Computed values

formula; symmetry; functional; remark; enthalpy of formation [eV atom⁻¹]
IrRhAgGa intermetallic; No. 216; optB86b-vdW; -; -0.01
RuRh5; Cmmm; LDA; doubtful: it includes the strain energy of another functional's geometry; 0.02
PtAg2Cu4; I4/mmm; r2SCAN; -; 0.11
AlSr3O4F; No. 140; PBEsol; -; -3.13
Sr2Ni3 intermetallic; No. 164; MS2; doubtful: it includes the strain energy of another functional's geometry; 0.02
NaSrInF6 (sodium strontium indium fluoride); No. 149; SCAN; doubtful: it includes the strain energy of another functional's geometry; -3.30
Al3InAsP3; No. 38; PET-OMat-S (machine-learned potential); -; -0.47
Hf3TaCN3; Pmmm; HSE06; -; -1.41
Si2Ge3; No. 74; AM05; doubtful: it includes the strain energy of another functional's geometry; 0.02
CdIn2PbO6; R3; LAK; doubtful: it includes the strain energy of another functional's geometry; -1.62
Sn6SSe3Te2; No. 25; r2SCAN; -; -0.34
Hg2Zn2STe2Se; Pm; HSE06; -; -0.47